Calculated properties

monoclinic hafnium oxide (P2_1/c), tin substitutional on hafnium (Sn(Hf)), in its lowest form at each charge; DD-r2SCAN (remark: not checked against measurements); (0/+) thermodynamic transition level above the valence band edge 0.64 eV; pressure coefficient of ε(+1/0) − E_V -3 meV/GPa; rate of change with pressure of E_C − E_T for the (+1/0) level 11 meV/GPa